Simulation summary

| Compound | Symmetry | Case | Theory | Remark | Result |
|---|---|---|---|---|---|
| reaction H2* → 2 H* on Al-terminated Al3Ta(110) precovered with 21.5 H per nm² | - | surface cell area 1.4 nm² | r2SCAN+rVV10//rev-vdW-DF2 | the same calculation in rev-vdW-DF2 missed its lab check on clean surfaces' barriers; the barrier may be too high, as the path starts above the reactants' lowest state; the layer rearranges into a higher form than its reference, and a lower one may exist; the layer is metastable | E_TS − E_IS, with the adsorbed reactant as initial state 1.35 eV; E_TS − E(gas-phase reactant) 1.28 eV; transition-state energy relative to that on the clean surface, both referenced to the gas phase 0.32 eV |
| isolated N adatom on the bare RuAl(110) surface | - | - | r2SCAN+rVV10 | this method missed its lab check on barriers; the program warned about an electronic state; the slab's magnetism may be an artefact | lowest-barrier direction's hop activation energy 1.282 eV |
| bare (110)-oriented tungsten surface | - | Cl atom (bonded to Si, and to W of the surface; one of 4 alike) of intact adsorbed Si2Cl6, at a coverage of 0.88/nm² | PBEsol ΔSCF on r2SCAN+rVV10 geometries | not checked against measurements; at best metastable, as a reacted form is lower | Cl 2p3/2 binding energy shift relative to Cl bonded to Si in gas-phase Si2Cl6 (work function of the adsorbate-free surface added) -1.11 eV |
| NbN | P-6m2, hexagonal | substitutional Rh on the Nb site, chemical-potential range limited by precipitation of the pure elements or by vacancies forming spontaneously, without other compounds as competing phases | r2SCAN meta-GGA | not checked against measurements | heat of solution of bulk rhodium at the Nb-rich limit 3.88 eV; heat of solution of bulk rhodium at the N-rich limit 1.22 eV |
| In-Ga-Zn oxide (amorphous, 1:3:6 metal atomic ratio) | - | Ga atom (bonded to 4 O; 3.89 Å from the defect) at interstitial H (charge -1; as H on metal; nearest metals Zn at 1.6 Å, Zn at 1.7 Å, Zn at 2.8 Å, Zn at 2.8 Å and Ga at 2.9 Å) | r2SCAN meta-GGA | such values missed their lab check; a learned potential made the glass; usually not the lowest form at this charge; includes a lasting rearrangement of the glass; the sign means little, as η is near 1 | NQCC C_Q for Ga-71 -10.3 MHz; EFG asymmetry parameter η 0.96 |
| bare (001) face of tetragonal W2N adopting the β-Mo2N structure | - | ordered monolayer of the thiol C18H38S (R-SH → RS* + ½ H2, R = octadecyl) | rev-vdW-DF2 | this kind of calculation missed its lab check | grafting density that minimizes the energy per molecule (candidates 3.64 and 5.46) 3.64 molecules/nm² |
| monoclinic HfO2 | - | pair made of substitutional Sc on the Hf site and a Cu interstitial defect, net spin moment: 1 μB for charge +1, 0 μB for charge 0 | r2SCAN + one-dimensional multiphonon theory with HSE06 coupling | other routes probably dominate; depends on where the coupling is taken; such values missed their lab check badly, and real capture can be far faster | σ_n (direct multiphonon, 300 K, q = +1) 9.9e-19 cm² |
| a-GaZnO (Ga:Zn = 1:5) | - | Zn atom (bonded to 4 O; 2.98 Å from the defect) at interstitial H (charge -1; as a hydroxyl; nearest metals Zn at 2.4 Å, Zn at 2.5 Å, Zn at 2.6 Å, Zn at 2.6 Å and Zn at 2.8 Å) | LAK on r2SCAN geometries | such values missed their lab check; a learned potential made the glass; it may ionize in a larger cell; metals trap two of the electrons, and in HSE06 such forms are almost never as stable as charge +1; includes a lasting rearrangement of the glass | nuclear quadrupole coupling constant C_Q of ⁶⁷Zn 20.7 MHz |
| hydroxylated α-Al2O3(0001), with 15.3 bridging OH per nm² | - | C atom (in CH3AlClO3; bonded to 2 H, O and Al) of the adsorbed product of the step O-AlMeCl* + O3 → O-AlCl(CH2-OOOH)* (earlier: AlMe2Cl monomer binds at O-H and loses Me as CH4), coverage 0.73 per nm² | r2SCAN+rVV10 | the product may have lower forms | length of the shortest carbon–hydrogen bond 1.09 Å; max. C-H bond distance 1.10 Å; C–O bond length 1.48 Å; C–Al bond length 2.05 Å; vertical offset Δz from the highest non-H atom of the pre-adsorption surface 2.6 Å |
| a-InGaO (In:Ga = 1:5) | - | O atom (neighbours Ga at 1.84 Å (which has 4 O), Ga at 1.98 Å (3 O), In at 2.22 Å (6 O); 3.14 Å from the defect) at an O vacancy (charge 0; the missing O was bonded to 1 In and 2 Ga; nearest metals In at 1.8 Å, Ga at 1.8 Å, Ga at 3.0 Å, Ga at 3.1 Å and Ga at 3.5 Å), 1 eV smearing, energy calibration from the experimental ZnO peak position | r2SCAN with half a core hole | such values missed their lab check; a learned potential made the glass | O K-edge absorption onset at a cross section of 0.25 Mb 531.43 eV; intensity-weighted mean energy of the O K-edge absorption (528–548 eV) 538.85 eV; O K-edge XAS peak position (1st of 3 peaks) 535.0 eV; absorption peak position E_peak at the O K edge (peak 2 of 3) 538.0 eV; oxygen K-edge NEXAFS peak position (3rd peak out of 3) 544.7 eV |
| GeSe glass | - | reaction Ge-Ge + HF → Ge-F + H-Ge of one molecule with one Ge-Ge bond, at a 2.53 Å bond chosen as representative, where the Ge under attack is bound to 2 Se and 2 Ge and the departing Ge to 2 Se and 2 Ge, the latter's back bonds at 95°, 108° and 139° to the bond | transition-state theory on r2SCAN+rVV10 | not checked against measurements; a learned potential made the glass; no tunnelling or back reaction | log10 of the pre-exponential factor in s⁻¹ at 25 °C, including the zero-point contribution 14.9; log10(k/s⁻¹) at 400 °C, with the molecule already next to the bond -0.3; log10(r/s⁻¹) for the per-bond rate r at 400 °C and an equilibrium gas pressure of 1 bar -5.1; log10 of the pre-exponential factor in s⁻¹ at 400 °C, including the zero-point contribution 13.8; log10(k/s⁻¹) at 900 °C, with the molecule already next to the bond 5.4; log10(r/s⁻¹) for the per-bond rate r at 900 °C and an equilibrium gas pressure of 1 bar -0.2 |
| one H guest atom on suspended monolayer graphene with a V_2 vacancy in which the 4 rim carbons are replaced by N | - | - | HSE06-D3(BJ) on r2SCAN+rVV10 geometries | barely checked against measurements | energy released on binding the free atom at its most stable site 3.92 eV; formation energy at the deepest site with ½ H2 as reference -1.66 eV; deepest-site energy with respect to the adsorbed atom on the undefected layer -3.14 eV |
| reaction NiCp(NO)* → Ni(cyclo[CCHCHCHCH])(NO)* + H* on Al/Ni-terminated NiAl(110) precovered with 4.3 C2H5 per nm² | - | surface cell area 0.94 nm² | harmonic transition-state theory on rev-vdW-DF2 | this method missed its lab check on clean surfaces' barriers; the barrier may be too high, as the path starts above the reactants' lowest state; the layer rearranges into a higher form than its reference, and a lower one may exist; may be too fast, as any rise to the separated fragments isn't counted | log10 of the reactive sticking coefficient at 300 °C, neglecting site blocking by the layer -5.1 |
| α-cristobalite SiO2(101) slab carrying 4.9 OCH3 per nm² of surface | - | intact adsorbed HfCl4, at a coverage of 0.61/nm² | r2SCAN on r2SCAN+rVV10 geometries | - | vacuum level with the adsorbate relative to that of the adsorbate-free surface 0.79 eV |
| SiH3N(CH3)2* → SiH2N(CH3)2* + H* step on IrSi(011) with Si termination, axes b < a < c, and 19.1 Ir per nm² preadsorbed | - | surface cell area 1.57 nm² | harmonic transition-state theory on rev-vdW-DF2 | this method missed its lab check on clean surfaces' barriers; the saddle is mainly another motion than the bond's breaking; may be too fast, as any rise to the separated fragments isn't counted | base-10 logarithm of the reactive sticking coefficient at 300 °C 0.0 |
| a-GaZnO (Ga:Zn = 1:1) | - | Ga atom (neighbours O at 1.87, 1.89, 1.92, 1.95 and 2.19 Å; nearest metal Zn at 2.85 Å; 4.44 Å from the defect) at an O vacancy holding one H (charge 0; as H on metal; the missing O was bonded to 2 Ga and 1 Zn; nearest metals Ga at 1.8 Å, Ga at 1.8 Å, Ga at 3.5 Å, Zn at 3.6 Å and Zn at 3.6 Å) | LAK on r2SCAN geometries | a learned potential made the glass; this form is never the stable one in HSE06 | N_s↑ − N_s↓ in the atom's PAW sphere 0.002 electrons; on-site p spin magnetisation within the PAW radius 0.000 electrons; d-orbital spin population in the atom's PAW sphere 0.000 electrons |
| a-InGaO (In:Ga = 2:1) | - | O atom (bonded to 2 In and 2 Ga at 1.97 to 2.19 Å), melt-quench model no. 5, without defects | LAK on r2SCAN geometries | such values missed their lab check; a learned potential made the glass | ¹⁷O QCC (C_Q) 2.85 MHz |
| bare Co(0001) | - | ordered monolayer of the thiol C18H38S (R-SH → RS* + ½ H2, R = octadecyl) | rev-vdW-DF2 | this kind of calculation missed its lab check | surface density that minimises the energy per adsorbed molecule (3.81, 4.76 and 5.44 compared) 3.81 molecules/nm² |
| third transition state for Si–N bond cleavage by aqueous HF in the silicon nitride cluster model Si(NH2)2(OH)-NHSiH3 | - | 6 further explicit waters, etchant at 1 mol/L, associative path; at this point: H transfer | ωB97M-V/SMD//B3LYP-D4 | - | Wiberg bond index of the Si–N bond to the leaving group 0.78; charge of the central Si in Knizia's intrinsic atomic orbital scheme 1.77 e; IAO charge on the leaving N -1.18 e |
| In-Ga-Zn oxide (amorphous, 1:4:1 metal atomic ratio) | - | In atom (neighbours O at 2.12, 2.13, 2.18, 2.19, 2.25 and 2.43 Å; nearest metal Ga at 3.33 Å; 4.85 Å from the defect) at an O vacancy holding one H (charge 0; as H on metal; the missing O was bonded to 3 Ga and 1 Zn; nearest metals Ga at 1.7 Å, Ga at 1.9 Å, Ga at 2.5 Å, Zn at 2.7 Å and Ga at 3.6 Å) | r2SCAN meta-GGA | not checked against measurements; a learned potential made the glass; it may ionize in a larger cell; this method's Ga and In couplings were 30 to 70% too small in two measured radicals; the isotropic part lacks core polarization; this form is never the stable one in HSE06 | Fermi contact term for ¹¹⁵In 257 MHz; ¹¹⁵In hyperfine interaction along the principal axis of weakest coupling 253 MHz; principal ¹¹⁵In hyperfine coupling constant of intermediate magnitude 253 MHz; largest-magnitude eigenvalue of the In-115 hyperfine matrix 265 MHz |
| Ta2AlC | P6_3/mmc, hexagonal | Si interstitial defect | PBEsol on r2SCAN geometries | not checked against measurements | solution energy of Si relative to bulk Si 1.68 eV |
| surface reaction MoOF4_ads → MoF4_ads + O_ads on Mo(110) with 14.3 × 10¹⁴ cm⁻² of preadsorbed Zn | - | surface cell area 1.12 nm² | harmonic transition-state theory on rev-vdW-DF2 | this method missed its lab check on clean surfaces' barriers; DFT didn't follow the whole path; may be too fast, as any rise to the separated fragments isn't counted | log₁₀ of the forward rate constant k_f (s⁻¹) at 200 °C -5.6; log₁₀ of the forward rate constant k_f (s⁻¹) at 300 °C -2.5; log₁₀ of the forward rate constant k_f (s⁻¹) at 400 °C -0.3; base-10 logarithm of the reactive sticking coefficient at 300 °C -8.4 |
| amorphous Al2O3 on amorphous InGaZn4O7 | - | O atom (bonded to 1 H at 0.97 Å, 1 Ga at 1.88 Å, 1 Zn at 1.96 Å and 1 In at 2.30 Å; bonded to the added H; 4.2 Å into the amorphous InGaZn4O7 from the interface) at C on O's site with added H (charge +7; 2.8 Å into the amorphous InGaZn4O7 from the interface) in a stack | r2SCAN ΔSCF on HSE06 geometries | atoms' shifts narrowly missed their lab check; one small model of the interface; includes a wider rearrangement of the stack; an unsure alignment; atoms move off their sites | O 1s core-level shift relative to the same atom in the defect-free structure 3.19 eV |
| bare Cu2O(111) | - | C atom (in CH3; bonded to 3 H, and to O of the surface) of reacted GaMe3 (split into C2H6Ga (on O) and CH3O (with O from the slab, with no bond to the surface)), coverage 0.81 per nm² | r2SCAN on r2SCAN+rVV10 geometries | another termination may be more stable; the surface is metastable, as it has a lower form; includes a rearrangement of the slab; other products may be lower; less sure, as electrons probably drifted into a level that the hole pulls down | Bader charge on core-ionised C, counting the hole's positive charge -0.59 e; screening electrons gained by the adsorbate with the core hole (Bader count, which overstates charge transfer) 0.62 |